Relaxed structures from a DFT study of an O vacancy near the interface of amorphous HfO2 on monolayer WS2

They can include metastable forms and reference structures, such as a clean host or a free molecule. Learned potentials proposed many of the starting structures, and made any amorphous part.

A reaction's end (H9Hf46O95S32W16, charge +1), relaxed in HSE06+D3(BJ):
198
Lattice="12.6808 0 0 0 10.9819 0 0 0 19.6542" pbc="T T T"
S 7.514 1.412 1.292
S 1.23 1.395 1.478
S 4.391 1.407 1.494
S 2.804 4.133 1.501
S 5.994 4.141 1.497
S 9.163 4.127 1.511
S 12.316 4.118 1.496
S 1.24 6.862 1.477
S 4.388 6.907 1.493
S 7.587 6.919 1.475
S 10.747 6.856 1.475
S 2.834 9.644 1.47
S 12.366 9.623 1.464
S 5.995 9.668 1.508
S 9.195 9.716 1.534
S 10.724 1.358 1.563
W 12.386 0.428 3.049
W 2.802 0.48 3.037
W 6.052 0.557 3.028
W 8.931 0.63 3.041
W 7.562 3.122 3.024
W 4.395 3.235 3.038
W 2.823 5.965 3.037
W 6.001 6.008 3.025
W 9.144 5.994 3.038
W 12.328 5.956 3.034
W 1.26 8.701 3.014
W 4.396 8.735 3.035
W 7.582 8.736 3.027
W 10.821 8.683 3.016
W 1.224 3.217 3.054
W 10.744 3.222 3.068
S 9.19 9.679 4.512
S 10.698 1.342 4.588
S 1.232 1.385 4.603
S 4.404 1.401 4.576
S 2.826 4.144 4.597
S 9.123 4.14 4.59
S 12.326 4.145 4.601
S 6.004 4.154 4.558
S 1.247 6.876 4.577
S 4.414 6.898 4.579
S 7.574 6.924 4.58
S 10.741 6.878 4.585
S 2.824 9.627 4.584
S 12.379 9.588 4.566
S 5.999 9.667 4.577
S 7.488 1.45 4.751
H 11.457 7.509 6.742
H 8.976 10.148 6.656
H 8.905 3.423 7.085
O 2.491 2.127 7.254
O 12.208 7.605 7.34
O 11.896 10.754 7.285
Hf 10.666 1.248 7.446
O 11.99 2.645 7.386
H 6.29 5.486 7.387
O 9.145 10.756 7.387
O 1.591 4.83 7.626
O 6.717 6.332 7.577
O 3.628 6.67 7.701
O 5.332 3.941 7.847
O 8.892 2.907 7.908
O 4.306 9.869 7.858
O 1.906 9.86 7.989
Hf 3.099 0.608 8.322
O 5.177 1.157 8.306
Hf 1.002 2.926 8.305
Hf 3.587 4.772 8.286
O 11.038 5.121 8.321
Hf 12.649 9.372 8.381
Hf 0.132 5.926 8.545
Hf 3.242 8.302 8.633
O 7.561 9.016 8.557
Hf 6.593 2.651 8.659
Hf 5.984 10.27 8.856
O 1.292 7.604 9.112
O 7.499 0.713 9.312
O 1.048 1.204 9.306
Hf 7.208 7.078 9.258
O 10.394 0.816 9.412
O 9.121 6.51 9.43
O 10.727 8.893 9.446
Hf 9.119 10.102 9.418
Hf 9.635 4.492 9.528
O 2.973 3.261 9.619
O 7.512 4.442 9.603
O 5.296 8.126 9.587
O 0.565 4.328 9.875
O 3.71 5.581 10.208
O 3.148 0.252 10.348
O 0.438 9.789 10.363
O 11.083 3.257 10.546
O 12.226 6.613 10.485
O 5.989 2.59 10.562
O 3.062 8.369 10.776
O 5.771 10.599 10.803
Hf 10.239 7.406 10.95
O 8.485 8.571 10.931
O 8.526 2.675 11.116
O 6.503 6.252 11.108
Hf 1.17 0.591 11.165
Hf 0.886 8.05 11.19
Hf 10.279 1.639 11.292
Hf 4.641 7.035 11.261
Hf 7.104 1.085 11.444
O 10.256 5.395 11.352
O 8.899 10.958 11.379
Hf 3 4.029 11.46
Hf 6.906 4.199 11.574
Hf 12.199 4.725 11.569
Hf 4.026 10.227 11.852
O 1.515 5.4 12.025
O 1.808 2.344 12.121
O 12.017 0.829 12.191
O 11.652 8.351 12.159
O 4.934 4.221 12.326
O 2.05 10.29 12.512
O 5.171 8.62 12.551
Hf 8.274 9.323 12.816
O 4.515 0.62 13.121
O 6.861 2.438 13.145
O 8.248 4.688 13.124
O 3.775 6.496 13.09
O 9.327 7.429 13.102
O 1.561 7.921 13.08
O 7.113 10.884 13.213
O 12.28 3.566 13.33
O 9.805 1.769 13.356
O 12.176 6.166 13.59
O 2.803 4.054 13.73
O 9.918 9.844 13.713
Hf 1.796 6.118 13.968
Hf 11.187 0.421 14.08
Hf 1.338 2.652 14.108
Hf 11.13 8.038 14.101
O 6.094 5.985 14.195
Hf 4.948 7.695 14.339
Hf 8.477 3 14.35
Hf 4.67 4.518 14.406
Hf 1.624 9.534 14.382
Hf 5.893 0.932 14.474
Hf 8.116 6.319 14.47
O 7.194 8.338 14.451
O 12.316 9.737 14.452
O 1.776 0.641 14.706
O 3.506 9.034 14.949
Hf 11.568 4.766 14.97
O 4.782 2.566 15.139
O 0.912 4.583 15.265
O 10.214 6.292 15.264
O 12.419 1.739 15.366
O 3.48 5.998 15.419
O 0.949 7.532 15.428
O 10.223 3.305 15.556
O 7.922 4.579 15.583
O 7.539 1.75 15.675
O 5.659 10.32 15.712
O 10.346 0.475 15.901
O 10.443 8.637 16.131
O 2.195 2.701 16.165
O 5.245 7.74 16.369
O 7.921 6.978 16.541
O 5.313 4.594 16.568
Hf 6.978 8.818 16.562
O 1.678 9.821 16.63
Hf 1.315 0.877 16.686
Hf 3.961 9.692 16.892
Hf 11.036 2.105 16.973
O 11.832 5.058 17.005
Hf 4.211 2.612 17.092
O 8.098 10.379 17.207
O 3.296 0.674 17.295
Hf 1.187 4.207 17.264
Hf 10.459 6.867 17.319
Hf 1.157 7.904 17.34
Hf 7.27 5.08 17.401
Hf 3.938 6.099 17.426
Hf 10.079 10.163 17.435
Hf 7.607 1.499 17.707
O 1.817 6.064 17.72
O 12.118 0.057 17.777
O 0.199 2.51 17.821
O 3.196 8.076 17.85
O 5.683 1.691 17.951
O 3.211 4.133 17.986
O 7.864 3.38 18.093
O 12.071 7.676 18.097
O 5.662 9.447 18.125
O 9.7 1.225 18.172
O 9.15 5.63 18.346
O 9.485 8.407 18.442
O 5.75 6.067 18.537
H 12.273 0.216 18.72
H 9.397 5.001 19.04
H 5.802 9.658 19.062
H 5.863 6.481 19.399
H 9.267 8.349 19.379
